Simulation summary

- CoIr2 (space group I4/mmm): DFT-r2SCAN free-carrier plasma frequency 6.06 eV, v_F,rms 4.31 ×10⁵ m/s, ρλ 6.50 ×10⁻¹⁶ Ω m², lowest plasma frequency ω_p 4.86 eV, maximum Drude plasma frequency 6.58 eV, resistivity × MFP along the best axis 5.66 ×10⁻¹⁶ Ω m²
- MnRh3Al2 (space group P4/mmm): DFT-r2SCAN free-carrier plasma frequency 3.84 eV, v_F,rms 5.47 ×10⁵ m/s, ρλ 20.4 ×10⁻¹⁶ Ω m², lowest plasma frequency ω_p 2.32 eV, maximum Drude plasma frequency 4.41 eV, resistivity × MFP along the best axis 15.9 ×10⁻¹⁶ Ω m²
- Ca12Zn6Ga (space group Im-3): DFT-r2SCAN free-carrier plasma frequency 2.25 eV, v_F,rms 3.63 ×10⁵ m/s, ρλ 38.4 ×10⁻¹⁶ Ω m²
- YZrIn2 (space group P4/mmm): DFT-r2SCAN free-carrier plasma frequency 4.32 eV, v_F,rms 5.16 ×10⁵ m/s, ρλ 14.6 ×10⁻¹⁶ Ω m², lowest plasma frequency ω_p 3.47 eV, maximum Drude plasma frequency 4.69 eV, resistivity × MFP along the best axis 12.2 ×10⁻¹⁶ Ω m²
- Ca2AgSb (space group Fm-3m): r²SCAN+rVV10 free-carrier plasma frequency 0.64 eV, v_F,rms 4.11 ×10⁵ m/s, ρλ 608 ×10⁻¹⁶ Ω m²
- Ca12Ag6Al (space group Im-3): DFT-r2SCAN free-carrier plasma frequency 2.29 eV, v_F,rms 2.88 ×10⁵ m/s, ρλ 29.5 ×10⁻¹⁶ Ω m²
- Sr4Pd3In (space group Pmm2): DFT-r2SCAN free-carrier plasma frequency 2.91 eV, v_F,rms 4.92 ×10⁵ m/s, ρλ 31.0 ×10⁻¹⁶ Ω m², lowest plasma frequency ω_p 1.91 eV, maximum Drude plasma frequency 3.58 eV, resistivity × MFP along the best axis 21.7 ×10⁻¹⁶ Ω m²
- Sr2Au3SnGe4 (space group P-4m2): DFT-r2SCAN free-carrier plasma frequency 3.52 eV, v_F,rms 5.99 ×10⁵ m/s, ρλ 25.2 ×10⁻¹⁶ Ω m², lowest plasma frequency ω_p 2.23 eV, maximum Drude plasma frequency 4.01 eV, resistivity × MFP along the best axis 20.2 ×10⁻¹⁶ Ω m²
- MgZr3Zn4 (space group I4/mmm): DFT-r2SCAN free-carrier plasma frequency 2.80 eV, v_F,rms 3.89 ×10⁵ m/s, ρλ 26.5 ×10⁻¹⁶ Ω m², lowest plasma frequency ω_p 2.42 eV, maximum Drude plasma frequency 2.97 eV, resistivity × MFP along the best axis 23.1 ×10⁻¹⁶ Ω m²
- Ba3Pt2Zn3 (space group Cmcm): DFT-r2SCAN free-carrier plasma frequency 2.71 eV, v_F,rms 3.71 ×10⁵ m/s, ρλ 26.9 ×10⁻¹⁶ Ω m², lowest plasma frequency ω_p 2.42 eV, maximum Drude plasma frequency 3.19 eV, resistivity × MFP along the best axis 20.3 ×10⁻¹⁶ Ω m²
- Ca2Pd3PtSi4 (space group P-4m2): DFT-r2SCAN free-carrier plasma frequency 5.20 eV, v_F,rms 6.65 ×10⁵ m/s, ρλ 12.5 ×10⁻¹⁶ Ω m², lowest plasma frequency ω_p 3.64 eV, maximum Drude plasma frequency 5.83 eV, resistivity × MFP along the best axis 9.66 ×10⁻¹⁶ Ω m²
- Ni2Al (space group C2/m): DFT-r2SCAN free-carrier plasma frequency 4.71 eV, v_F,rms 4.72 ×10⁵ m/s, ρλ 11.0 ×10⁻¹⁶ Ω m², lowest plasma frequency ω_p 3.05 eV, maximum Drude plasma frequency 6.17 eV, resistivity × MFP along the best axis 6.78 ×10⁻¹⁶ Ω m²